Simulation summary

Formula  Symmetry  Case  expt.  Functional  Remark  Result
intermetallic Cr3Co  Pm-3n  -1.6% axial strain in the [001] direction  -  hybrid DFT (HSE06)  -  density of states within about 0.2 eV of the Fermi energy 0.406 states/eV per atom; electron spin polarization in an energy window around EF 43.10 %; largest local magnetic moment (spin contribution) 1.905 μB
Ag2Al3  I4/mmm  on the lattice of Cu2Al3  -  DFT (r2SCAN)  -  density of states within about 0.2 eV of the Fermi energy 0.348 states/eV per atom
intermetallic TaNbCo3Ni3  Amm2  -  -  optB88-vdW  -  density of states within about 0.2 eV of the Fermi energy 0.751 states/eV per atom; electron spin polarization in an energy window around EF -21.79 %; largest local magnetic moment (spin contribution) 0.195 μB
niobium vanadium carbide NbV5C4  P4/m  -  -  DFT (LDA)  -  density of states within about 0.2 eV of the Fermi energy 0.545 states/eV per atom
TiC  P63/mmc  at 4 GPa  -  DFT-PBEsol  -  density of states within about 0.2 eV of the Fermi energy 0.255 states/eV per atom; average vF 4.379 10⁵ m/s
Ni2Ru3  Immm  -  -  DFT-PBEsol  -  density of states within about 0.2 eV of the Fermi energy 1.341 states/eV per atom; G_Hill 144.8 GPa; Young's modulus (Voigt–Reuss–Hill average) 373.0 GPa; Poisson's ratio (Hill) 0.288; speed of sound (longitudinal, polycrystalline) 6.539 km s⁻¹; vt (polycrystal) 3.570 km s⁻¹
intermetallic NbCd3  Pm-3m  -  -  LAK  -  density of states within about 0.2 eV of the Fermi energy 0.463 states/eV per atom; average vF 4.549 10⁵ m/s
A15 V3Si  -  -  -  hybrid DFT (HSE06)  doubtful: the average over energy may be far from the value at the Fermi level itself, and can even change the other way  density of states within about 0.2 eV of the Fermi energy 0.977 states/eV per atom
EuSi2  I41/amd  -  -  WC  -  density of states within about 0.2 eV of the Fermi energy 0.580 states/eV per atom; electron spin polarization in an energy window around EF 47.06 %; largest local magnetic moment (spin contribution) 6.604 μB
intermetallic Co6Al  R-3  at 3 GPa  -  DFT (r2SCAN)  -  density of states within about 0.2 eV of the Fermi energy 0.967 states/eV per atom; electron spin polarization in an energy window around EF -69.97 %; largest local magnetic moment (spin contribution) 1.885 μB
Heusler MnCo2Si  Fm-3m  -1.2% biaxial strain in the (001) plane  unstrained MnCo2Si (L21, Fm-3m): ordered moment = 3.6 μB (for Mn)  TM  -  density of states within about 0.2 eV of the Fermi energy 0.308 states/eV per atom; average vF 5.046 10⁵ m/s; electron spin polarization in an energy window around EF 100 %; largest local magnetic moment (spin contribution) 2.954 μB; E_strain 3.980 meV atom⁻¹; mean in-plane normal stress in the tension-positive convention -4.231 GPa
RuNi2Cu3  Pm  +2% biaxial strain in the (010) plane, other dimensions held  -  DFT-PBEsol  -  density of states within about 0.2 eV of the Fermi energy 1.129 states/eV per atom; E_strain 13.40 meV atom⁻¹; mean in-plane normal stress in the tension-positive convention 8.807 GPa
lithium calcium zirconium arsenide Li2CaZrAs4  P4mm  (110)-plane biaxial strain: +1.5%  -  DFT-PBEsol  -  density of states within about 0.2 eV of the Fermi energy 0.332 states/eV per atom; E_strain 3.119 meV atom⁻¹; mean in-plane normal stress in the tension-positive convention 1.865 GPa
yttrium boride Y3B  R-3m  -  -  vdW-DF  -  density of states within about 0.2 eV of the Fermi energy 1.885 states/eV per atom; average vF 1.664 10⁵ m/s
indium tin oxide In2SnO  P63/mmc  -  -  DFT (LDA)  -  density of states within about 0.2 eV of the Fermi energy 0.349 states/eV per atom
tantalum nickel arsenide Ta6NiAs2  P-62m  -  -  vdW-DF2  -  density of states within about 0.2 eV of the Fermi energy 0.792 states/eV per atom
Ti6RhPd  Pm-3  -  -  DFT (LDA)  doubtful: the average over energy may be far from the value at the Fermi level itself, and can even change the other way  density of states within about 0.2 eV of the Fermi energy 1.470 states/eV per atom
Pt2Pb5  R-3m  -  -  DFT (r2SCAN)  -  density of states within about 0.2 eV of the Fermi energy 0.484 states/eV per atom; G_Hill 15.44 GPa; Young's modulus (Voigt–Reuss–Hill average) 42.99 GPa; C11 90.57 GPa; C12 57.06 GPa; C13 59.55 GPa
RhPt2Cu4Ni  I4/mmm  -0.5% biaxial strain in the (001) plane  -  PBEsol+SOC  -  density of states within about 0.2 eV of the Fermi energy 1.346 states/eV per atom
intermetallic IrRh7  Fm-3m  -  -  SCAN  -  density of states within about 0.2 eV of the Fermi energy 1.210 states/eV per atom
chromium germanide Cr3Ge  P63/mmc  -  -  TASK  -  density of states within about 0.2 eV of the Fermi energy 0.721 states/eV per atom
intermetallic Mg3Y4Sn  R-3m  -0.8% axial strain in the [11-20] direction  -  hybrid DFT (HSE06)  -  density of states within about 0.2 eV of the Fermi energy 0.527 states/eV per atom
scandium platinum aluminum germanide Sc2PtAl4Ge2  I4/mmm  -  -  DFT (r2SCAN)  -  density of states within about 0.2 eV of the Fermi energy 0.365 states/eV per atom
intermetallic MnFe4Pd2Ni  P4/mmm  +1.2% axial strain in the [100] direction  -  DFT-PBEsol  -  density of states within about 0.2 eV of the Fermi energy 0.833 states/eV per atom; electron spin polarization in an energy window around EF -11.58 %; largest local magnetic moment (spin contribution) 2.924 μB; E_strain 1.140 meV atom⁻¹; axial stress under uniaxial loading (tensile positive) 2.631 GPa